Calculations on a (100) slab of cesium cadmium chloride (Cs3CdCl5) (I4/mcm, #140) (terminated by CsCl2 over CsCdCl, from the bulk band edges) with DFT-HSE06 yield an ionisation energy of 6.63 eV. Calculations on a (110) slab of zinc cobalt palladium oxide (ZnCoPdO4) (Imma, #74) (terminated by Zn over CoPdO4, from the bulk band edges) with DFT-r2SCAN yield an ionisation energy of 4.92 eV. With DFT-r2SCAN, we obtain for the (110) surface of Cu3PSe4 (I-42m) (ending in CuPSe2 over Se, from the bulk band edges) an ionisation energy of 5.61 eV. With DFT-HSE06, we obtain for the (100) surface of ZrCuSiAs-type LaMnAsO (P4/nmm) (ending in LaMnAsO over LaMnAsO, from the bulk band edges) an ionisation energy of 4.03 eV. With DFT-r2SCAN, we obtain for a (010) slab of gold tin phosphide (Au3SnP7) (P21/m, #11) (terminated by half a layer of AuSnP over Au, from the bulk band edges) an ionisation energy of 4.56 eV. With DFT-HSE06, we obtain for a (101) slab of LaZn2PN4 (I-42m, #121) (terminated by half a layer of La over N, from the bulk band edges) an ionisation energy of 3.33 eV. Calculations on a (010) slab of lead titanate (PbTiO3) (P2/c, #13) (terminated by Pb over 2 O and Ti, from the bulk band edges) with DFT-r2SCAN yield an ionisation energy of 5.27 eV. Measurements on PbTiO3 (P4mm) find an ionisation energy of 6.9 eV (valence band maximum relative to vacuum). With r2SCAN+rVV10, we obtain for a (111) slab of barium strontium calcium selenide (Ba2SrCaSe4) (P2/m, #10) (terminated by Ba2SrCaSe4 over Ba2SrCaSe4, from the bulk band edges) an ionisation energy of 4.64 eV. With DFT-HSE06, we obtain for a (0001) slab of strontium magnesium nitride (SrMg2N2) (P-3m1, #164) (terminated by Mg over N, from the bulk band edges) an ionisation energy of 3.63 eV. With DFT-HSE06, we obtain for a (110) slab of rubidium sodium cobalt oxide (RbNa7Co2O6) (C2/m, #12) (terminated by half a layer of Rb over Na, from the bulk band edges) an ionisation energy of 2.94 eV. Calculations on a (110) slab of Ag2Al2Te3Se (C2, #5) (terminated by Te over Al, Te and Al, from the bulk band edges) with DFT-HSE06 yield an ionisation energy of 5.89 eV. With DFT-r2SCAN, we obtain for a (110) slab of alpha-La2WO6 (terminated by O over 2 O, half a layer of W, La2O, 2 O, O and LaO2, from the bulk band edges) an ionisation energy of 6.65 eV. With DFT-HSE06, we obtain for a (101) slab of strontium vanadium oxide (SrV3O7) (Pmmn, #59) (terminated by O (out of VO) over 2 O, Sr, V (out of VO) and 2 O, from the bulk band edges) an ionisation energy of 6.45 eV. Calculations on the (001) surface of NaLiCO3 (P1) (ending in Na over Na and O, from the bulk band edges) with DFT-HSE06 yield an ionisation energy of 5.74 eV. Calculations on a (001) slab of Ba6Si2O (P21/c, #14) (terminated by 2 Ba over Ba, from the bulk band edges) with DFT-r2SCAN yield an ionisation energy of 2.25 eV. Calculations on a (010) slab of K(H2SO4)(HSO4) (P21/c, #14) (terminated by O over half a layer of S2O4, H, H, O and HO, from the bulk band edges) with DFT-HSE06 yield an ionisation energy of 9.64 eV. With DFT-r2SCAN, we obtain for a (114) slab of ordered Mg0.5Cd0.5S (P-4m2, #115) (terminated by MgCdS2 over MgCdS2, from the bulk band edges) an ionisation energy of 6.45 eV. Calculations on the (110) surface of Mg2SnGeN4 (Pmn21) (ending in GeN over MgN, from the bulk band edges) with DFT-r2SCAN yield an ionisation energy of 5.49 eV. With r2SCAN+rVV10, we obtain for the (0001) surface of Cs3Nb2Br9 (P63/mmc) (ending in Cs over 3 Br, from the bulk band edges) an ionisation energy of 4.40 eV. Calculations on a (001) slab of rubidium praseodymium telluride (RbPrTe4) (P4/nbm, #125) (terminated by half a layer of Rb over 2 Te, from the bulk band edges) with r2SCAN+rVV10 (remark: The ionisation energy lies outside the usual range, so it may be wrong; 4f levels left out) yield an ionisation energy of 1.58 eV. Calculations on a (11-1) slab of copper scandium oxide (Cu2ScO4) (C2/c, #15) (terminated by O over ScO, from the bulk band edges) with DFT-HSE06 yield an ionisation energy of 6.75 eV. With r2SCAN+U, we obtain for the (10-1) surface of Sr2VO(PO4)2 (Cc) (ending in 2 O over 2 O and Sr2VOP2, from the bulk band edges) an ionisation energy of 5.74 eV. Calculations on a (10-12) slab of silver magnesium aluminum fluoride (AgMgAlF6) (P-31c, #163) (terminated by 3 F over F, from the bulk band edges) with DFT-HSE06 yield an ionisation energy of 8.18 eV. Calculations on the (001) surface of LiNb13O33 (C2/m) (ending in half a plane of LiO2 over Nb, from the bulk band edges) with DFT-HSE06 yield an ionisation energy of 5.64 eV.